- TaWMo2S8 (P3m1), neutral S vacancy (site 2 of 8), 36-atom cell, from the pure elements: optB88-vdW (remark: doubtful: it includes the strain energy of another functional's geometry) defect formation energy 3.26 eV
- ZnMnS2 (Cm), neutral zinc vacancy, 32-atom simulation cell, with respect to the elemental phases: r2SCAN (remark: doubtful: it includes the strain energy of another functional's geometry) defect formation energy 3.67 eV
- Mo2WTaSe8 (Pmm2), neutral molybdenum self-interstitial, 24-atom simulation cell, with respect to the elemental phases: PBE+D3(BJ) defect formation energy 3.93 eV
- wurtzite InN (P63mc), neutral In vacancy, 36-atom cell, In-rich: PBE defect formation energy 5.98 eV
- PtSnS4 (P2/m), neutral sulfur vacancy (next to 1 Pt and 2 Sn), 24-atom simulation cell, with respect to the elemental phases: PET-OMat-S+D3(BJ) (machine-learned potential) defect formation energy 1.97 eV
- GeSi5C6 (P3m1), neutral copper at an interstitial site, 48-atom simulation cell, with respect to the elemental phases: SevenNet-0 (machine-learned potential) defect formation energy 3.59 eV
- CoNi3Si8 (Pm-3m), neutral Ni vacancy, 24-atom cell, from the pure elements: PBE defect formation energy 2.51 eV
- ordered Mg0.5Zn0.5O (I41/amd), neutral magnesium vacancy, 32-atom simulation cell, with respect to the elemental phases: r2SCAN defect formation energy 7.79 eV